Computed values

DFT (r2SCAN) gives a Zn atom (bonded to 4 O at 1.92 to 2.15 Å) in Ga-Zn-O in the amorphous phase (Ga:Zn at. ratio 1:5) (pristine, quenched model 1) (remark: such values missed their lab check; a learned potential made the glass) a QCC C_Q for Zn-67 of 21.1 MHz and an EFG tensor asymmetry of 0.15. DFT (r2SCAN) gives a Ta atom (bonded to 1 O at 1.97 Å and 5 N at 2.13 to 2.40 Å; in the electrode's outer plane) in a stack of amorphous SiO2 between TaN(001) electrodes with 4.0 more O per nm² (remark: one small model of the interface) a Bader partial charge q of tantalum (ground state) of 2.29 e. r2SCAN+rVV10 gives Hf0.5Zr0.5O2, tetragonal, S.G. P42/nmc, 6.25% of cation sites occupied by Ce (εxx = εyy = -2% referred to the polar phase's (111) plane, this phase's own lowest-energy orientation, one SQS realization, Hf15Zr15Ce2O64) (remark: the tetragonal cell is distorted, and is tetragonal only on average) a cell volume normalised by the number of cation sites of 34.67 Å^3 and a half the trace of the in-plane stress tensor (tensile positive) of 1.9 GPa. RPBE predicts that pseudomorphic Co on bare WC(0001), ending in W (remark: the same calculation in r2SCAN+rVV10 missed its lab check on wetting) has an energy per atom to add ML 1, referenced to strain-free bulk metal (negative if wetting) of -0.01 eV, a formation energy per atom of monolayer 2 relative to the unstrained bulk metal of 0.30 eV, a formation energy per atom of monolayer 3 relative to the unstrained bulk metal of 0.35 eV, a formation energy of the first monolayer per unit area, from the bulk metal and the bare substrate of -0.02 J/m^2 and an Eb per atom at 1 ML vs. free atoms (positive = bound) of 4.36 eV.